Calculated properties

A neutral Sb vacancy in Ca4GaSb in P4/mmm (24-atom cell) was studied in DFT-PBEsol, where its D(E) averaged from about 0.4 eV below to about 0.4 eV above EF equals 0.503 states/eV per atom.
Pd2Se3 in R-3c was studied in DFT-PBEsol, where its D(E) averaged from about 0.4 eV below to about 0.4 eV above EF equals 0.519 states/eV per atom.
Within hybrid DFT (HSE06), Pb substituting for Al (3-fold site) in NiAl3 in Pnma (1 in 24) is found to have a D(E) averaged from about 0.4 eV below to about 0.4 eV above EF of 0.235 states/eV per atom.
Rh4ZnGe2 in P4/mmm was studied in r2SCAN+rVV10, where its D(E) averaged from about 0.4 eV below to about 0.4 eV above EF equals 0.338 states/eV per atom.
Within DFT (r2SCAN), the neutral Ba vacancy in InAg2BaSe4 in I-42m (32-atom cell) (remark: doubtful: the average over energy may be far from the value at the Fermi level itself, and can even change the other way) is found to have a D(E) averaged from about 0.4 eV below to about 0.4 eV above EF of 0.353 states/eV per atom.
Within DFT-PBEsol, the neutral N vacancy (next to 1 Cr, 3 Ti and 2 V) in CrVTi4N6 in C2/m (24-atom cell) is found to have a D(E) averaged from about 0.4 eV below to about 0.4 eV above EF of 0.509 states/eV per atom, a DOS spin polarization near EF of 2.67 %, a total spin magnetic moment of the cell of 2.552 Bohr magnetons and a largest single-site spin moment (m_max) of 1.803 Bohr magnetons.
Nb-site Ca in AlNb2C MAX phase (6.25% Ca) was studied in DFT-PBEsol, where its D(E) averaged from about 0.4 eV below to about 0.4 eV above EF equals 0.362 states/eV per atom.
Within r2SCAN+SOC, Bi-site Si in BiAuOS in Cmme (1 in 8) is found to have a D(E) averaged from about 0.4 eV below to about 0.4 eV above EF of 0.135 states/eV per atom.
Within rev-vdW-DF2, Hf12NiPd11Ga12 in P3 is found to have a D(E) averaged from about 0.4 eV below to about 0.4 eV above EF of 0.417 states/eV per atom.
A neutral Se vacancy (4-fold site) in Np2Se5 in P42/nmc (28-atom cell) was studied in DFT-PBEsol, where its D(E) averaged from about 0.4 eV below to about 0.4 eV above EF equals 1.919 states/eV per atom, its DOS spin polarization near EF equals 92.54 % and its largest single-site spin moment (m_max) equals 3.403 Bohr magnetons.
Within DFT (r2SCAN), Nb3Bi in Pm-3n is found to have a D(E) averaged from about 0.4 eV below to about 0.4 eV above EF of 0.579 states/eV per atom.
Within HISS, Ni15MnMg8 in R-3m is found to have a D(E) averaged from about 0.4 eV below to about 0.4 eV above EF of 0.234 states/eV per atom and a largest single-site spin moment (m_max) of 3.902 Bohr magnetons.
Within vdW-DF, Mo2NbTa2S10 in Cm is found to have a D(E) averaged from about 0.4 eV below to about 0.4 eV above EF of 0.427 states/eV per atom.
Within r2SCAN+rVV10, Pd-site Mn in PdTe5 in P2/m (1 in 4) is found to have a D(E) averaged from about 0.4 eV below to about 0.4 eV above EF of 0.397 states/eV per atom, a DOS spin polarization near EF of 9.53 %, a total spin magnetic moment of the cell of 3.607 Bohr magnetons and a largest single-site spin moment (m_max) of 3.972 Bohr magnetons.
A neutral N vacancy (site 2 of 3) in B6N3P2As in P3m1 (48-atom cell) was studied in v2-sregTM, where its D(E) averaged from about 0.4 eV below to about 0.4 eV above EF equals 0.082 states/eV per atom.
Within DFT-PBEsol, Sc5CSe4 in I4/m is found to have a D(E) averaged from about 0.4 eV below to about 0.4 eV above EF of 0.463 states/eV per atom.
Within DFT-PBEsol, Pd3Tl2Se2 in R-3m is found to have a D(E) averaged from about 0.4 eV below to about 0.4 eV above EF of 0.504 states/eV per atom, a Hill-averaged shear modulus GH of 19.54 GPa, a VRH-averaged elastic modulus E of 53.38 GPa, a C11 of 99.55 GPa, a C12 of 65.26 GPa and a C13 of 43.34 GPa.
Within DFT (LDA), the neutral Co vacancy in Al5Co2Ta in I4/mmm (40-atom cell) is found to have a D(E) averaged from about 0.4 eV below to about 0.4 eV above EF of 0.345 states/eV per atom.
The neutral Ni vacancy (site 2 of 3) in Ni7V in P-6m2 (24-atom cell) was studied in DFT (r2SCAN), where its D(E) averaged from about 0.4 eV below to about 0.4 eV above EF equals 1.475 states/eV per atom.
Within DFT-PBEsol, neutral Li in an interstitial position in TaSi3C4 in Amm2 (32-atom cell) is found to have a D(E) averaged from about 0.4 eV below to about 0.4 eV above EF of 0.311 states/eV per atom.
Sc4NiIn3 in P4/mmm was studied in DFT-PBEsol, where its D(E) averaged from about 0.4 eV below to about 0.4 eV above EF equals 0.708 states/eV per atom, its DOS spin polarization near EF equals 8.59 % and its largest single-site spin moment (m_max) equals 0.318 Bohr magnetons.
Neutral antisite Cr on the Ir sublattice (site 2 of 2) in Ir6CrTi in P-6m2 (24-atom cell) was studied in r2SCAN+rVV10 (remark: doubtful: the cells may be in different spin or electronic states, so their differences needn't come from the stated change), where its D(E) averaged from about 0.4 eV below to about 0.4 eV above EF equals 0.632 states/eV per atom and its total spin magnetic moment of the cell equals 4.463 Bohr magnetons.
Ag3KCl6 in Cmmm was studied in DFT-PBEsol, where its D(E) averaged from about 0.4 eV below to about 0.4 eV above EF equals 0.362 states/eV per atom.
Within DFT-PBEsol, Ni-site Al (site 5 of 5) in Ni12VSb3 in P4/mmm (8.33% Al) is found to have a D(E) averaged from about 0.4 eV below to about 0.4 eV above EF of 0.788 states/eV per atom.
Within r2SCAN+SOC, the neutral S vacancy in Y2TeS in P6_3/mmc (32-atom cell) is found to have a D(E) averaged from about 0.4 eV below to about 0.4 eV above EF of 0.427 states/eV per atom.
Within DFT-PBEsol, In-site Cd (next to 8 Ag and 4 In) in In3Ag5 in Cmmm (1 in 12) is found to have a D(E) averaged from about 0.4 eV below to about 0.4 eV above EF of 0.298 states/eV per atom.
W-site Ag in AlWO4 in Cmmm (1 in 4) was studied in GAM (remark: doubtful: a missing or small moment may come from starting with too little spin, or none), where its D(E) averaged from about 0.4 eV below to about 0.4 eV above EF equals 0.063 states/eV per atom.
Within hybrid DFT (HSE06), ScHf5N6 in C2/m is found to have a D(E) averaged from about 0.4 eV below to about 0.4 eV above EF of 0.252 states/eV per atom.
A neutral Au-on-In antisite (site 1 of 2) in Zr4AuIn3 in P4/mmm (32-atom cell) was studied in DFT-PBEsol, where its D(E) averaged from about 0.4 eV below to about 0.4 eV above EF equals 0.720 states/eV per atom.
Al-site Zn in Al2Ti8CN5 in P-3m1 (25% Zn) was studied in HSEsol, where its D(E) averaged from about 0.4 eV below to about 0.4 eV above EF equals 0.278 states/eV per atom.
Within TM, AlAgAu2Te4 in I-42m is found to have a D(E) averaged from about 0.4 eV below to about 0.4 eV above EF of 0.542 states/eV per atom.
Within DFT (r2SCAN), Ni2Co5Mn in P4/mmm is found to have a D(E) averaged from about 0.4 eV below to about 0.4 eV above EF of 0.781 states/eV per atom, a DOS spin polarization near EF of -62.43 % and a largest single-site spin moment (m_max) of 3.554 Bohr magnetons.